[PBEsol+DMFT] Mg2ZrTiO6 [R3]: calculated band gap = 5.02 eV
[HISS] Ir2In3 [P-3m1], (0001)-oriented surface, 11.0 Å thick film: calculated band gap = 0.00 eV
[HISS] CsReF6 [R-3], (11-20)-oriented surface, 4.0 Å thick film: calculated band gap = 3.23 eV
[HISS] Pd3Au4Cu [C2/m]: calculated band gap = 0.00 eV
[LDA] AgAsS [Pnma], (001)-oriented surface, 5.9 Å thick film: calculated band gap = 0.00 eV
[r2SCAN+SOC] Ca3Pd2Au [P4/mmm]: calculated band gap = 0.00 eV
[LDA] Ca5LaN4 [C2/m], (100)-oriented surface, 15.2 Å thick film: calculated band gap = 0.00 eV
[GAM] Cd2HgTe3 [Pmn21]: calculated band gap = 0.22 eV
[HSE06] orthorhombic perovskite NaFeF3: calculated band gap = 3.34 eV
[PBEsol] MgScRhPd, film, in (110) orientation,, ca. 11 Å thick, outermost magnesium exchanged for silver: calculated band gap = 0.00 eV
[r2SCAN] LaRh2Si2N [I4/mmm], (100) surface, 4.0 Å film: calculated band gap = 0.00 eV
[HISS] Y3NiZn2Al3 [P-62m], (10-10)-oriented surface, 18.0 Å thick film: calculated band gap = 0.00 eV
[HSE06] Sr3Zn3Ga [P-1]: calculated band gap = 0.00 eV
[PBEsol] In4GaAs3Sb2 [R3m]: calculated band gap = 0.00 eV
[LDA] Ru2Rh [P-3m1]: calculated band gap = 0.00 eV
[HISS] Y2Ni2Se [R-3m], (11-20)-oriented surface, 7.8 Å thick film: calculated band gap = 0.00 eV
[HSE06] MgZn4Se4Te [Imm2], (010)-oriented surface, 6.1 Å thick film: calculated band gap = 2.42 eV
[v2-sregTM] TiPdGe [P63mc], (10-10)-oriented surface, 10.9 Å thick film: calculated band gap = 0.00 eV
[HISS+SOC] LaSc2Al2 [P4/mbm], (100) surface, 8.5 Å film: calculated band gap = 0.00 eV
[HSE06] MoNi5 [Cmmm], (100)-oriented surface, 7.1 Å thick film: calculated band gap = 0.00 eV
[HSE06] PtB, film, in (11-20) orientation,, ca. 9 Å thick, outermost platinum exchanged for silver: calculated band gap = 0.00 eV
[HSE03] Sc6MnAs2, film, in (10-10) orientation,, thickness ≈ 12 Å, indices referred to the ordered cell, Ti substituted for the outermost Sc: calculated band gap = 0.00 eV
[WC] NiSnO3 [R-3], (0001)-oriented surface, 9.2 Å thick film (remark: doubtful: the gap is so narrow that the bands may be crossed or inverted): calculated band gap = 0.02 eV
[HISS] Mg2PbS3 [P-3m1], (11-20)-oriented surface, 3.8 Å thick film: calculated band gap = 3.86 eV